Simulation summary

Crystal & Symmetry & System & Functional & Shear modulus (Hill average) [GPa] & Young's modulus (Hill average) [GPa] & Highest zone-centre vibration of the computed cell [cm⁻¹] & Energy relative to the P1 order with 50% unlike pairs [meV/atom] & Poisson's ratio (Hill average) & Longitudinal speed of sound in a polycrystal [km/s] \\
\hline
Hf3ZrO8 & P-1 & P-1 order with 46% unlike pairs & MACE-MPA-0 (machine-learned potential) & 88.69 & 232.2 & 711.8 & 0.280 & 0.309 & 6.046 \\